First-principles data

## elementary step HCHO* → HCO* + H* on N(CH$_{3}$)$_{2}$-covered Mo(110) with 4.5 preadsorbed N(CH$_{3}$)$_{2}$ per nm², A = 1.12 nm²
harmonic transition-state theory on RPBE//rev-vdW-DF2 results
remark: the layer rearranges into a higher form than its reference, and a lower one may exist
log10 of the forward rate coefficient in s⁻¹ at 200 °C: 8.2
log10 of the forward rate coefficient in s⁻¹ at 300 °C: 9.0
log10 of the forward rate coefficient in s⁻¹ at 400 °C: 9.6
log10 of the site-normalized backward rate constant in s⁻¹ at unit coverages, 300 °C: 4.3

## dissociation of adsorbed CCCHCHCO into adsorbed CCHCHCC and O on Rh(100)
harmonic transition-state theory on rev-vdW-DF2 results
remark: this method missed its lab check on barriers
log10 of the forward rate coefficient in s⁻¹ at 200 °C: 0.9
log10 of the forward rate coefficient in s⁻¹ at 300 °C: 3.1
log10 of the forward rate coefficient in s⁻¹ at 400 °C: 4.5
log10 of the site-normalized backward rate constant in s⁻¹ at unit coverages, 300 °C: 5.3